Simulation summary

Within ωB97X-D3(BJ), gaseous SrBr⁺ (singlet, cation of: strontium monobromide) is found to have a strontium–bromine distance of 2.588 angstrom.